DFT results

Compound	Space group	Case	expt.	Method	Remark	Result
Hg₂PdZn	Pmm2, no. 25	-	-	optB88-vdW	-	V/N 19.3 Å³/atom
cadmium(II) sulfide	F-43m, no. 216	constrained to the CdSe lattice	unstrained CdS (wurtzite, P63mc): zone-centre TO phonon = 228 cm⁻¹ (A1, bulk, Raman spectroscopy)	PBE+D3(BJ)	without LO-TO splitting	highest phonon wavenumber at q = 0 (without LO–TO splitting) 180 cm⁻¹
Cu₂F₉MnRb₃	P4/mmm, no. 123	-	-	r²SCAN	-	maximum local spin moment 4.460 μ_B
CoFeGeSi	P2₁, no. 4	-	-	rSCAN	doubtful	DOS within ~0.2 eV of EF 0.256 states/eV per atom; spin polarisation in the vicinity of the Fermi level -30.97 %